DFT results

compound; space group; case; theory; remark; result
LuGaO3; P63/mmc, #194; holes; r²SCAN + SOC; -; "Seebeck coefficient α for a doping density of 1e+18/cm³ at 300 K 601 uV/K; Seebeck coefficient α for a doping density of 1e+19/cm³ at 300 K 404 uV/K; Seebeck coefficient α for a doping density of 1e+20/cm³ at 300 K 214 uV/K; Seebeck coefficient α for a doping density of 1e+21/cm³ at 300 K 66 uV/K"
Sr3B2Se6; C2/c; -; r²SCAN+rVV10; -; "one-dimensional rms displacement of Sr atoms at 0 K 0.046 Å; one-dimensional rms displacement of B atoms at 0 K 0.062 Å; one-dimensional rms displacement of Se atoms at 0 K 0.046 Å"
Ag2BiScSe4; P2/m, #10; holes; HSE06 + SOC; -; "Seebeck coefficient α for a doping density of 1e+18/cm³ at 600 K 458 uV/K; Seebeck coefficient α for a doping density of 1e+19/cm³ at 600 K 270 uV/K; Seebeck coefficient α for a doping density of 1e+20/cm³ at 600 K 148 uV/K; Seebeck coefficient α for a doping density of 1e+21/cm³ at 600 K 72 uV/K"
CaGaTaO5; C2/c, #15; n-type carriers; HSE06 + SOC; -; peak thermoelectric power factor per relaxation time at 300 K for a thermopower magnitude of 100 μV/K or more 4.3 ×10¹⁰ W/(m K² s)
Rb3Al2(PO4)3; Cmc21; -; r2SCAN; -; computed Eg (direct) 5.19 eV
BiAlAsO6; P-31c, #163; n-type carriers; r²SCAN + SOC; The undoped crystal's own electrons and holes change the coefficient by 10 μV/K or more up to 10²¹ per cm³ at 300 K, up to 10²¹ at 600 K and up to 10²¹ at 900 K, and the second set's often at heavier doping and lower temperature too. Those values, of which some even have their sign reversed, hang on the overlap, and on giving electrons and holes the same relaxation time. r2SCAN can close a real gap. HSE06 gives these bands no gap; "Seebeck coefficient α for a doping density of 1e+18/cm³ at 600 K 6 uV/K; Seebeck coefficient α for a doping density of 1e+19/cm³ at 600 K 6 uV/K; Seebeck coefficient α for a doping density of 1e+20/cm³ at 600 K 5 uV/K; Seebeck coefficient α for a doping density of 1e+21/cm³ at 600 K -7 uV/K"
Ba2Mn2O5; Imma, #74; -; r²SCAN+U; without LO-TO splitting; highest phonon wavenumber at q = 0 (without LO–TO splitting) 602 1/cm
Cd2ZnTe3; Cc; -; r²SCAN and r²SCAN+rVV10; -; static εr 10.5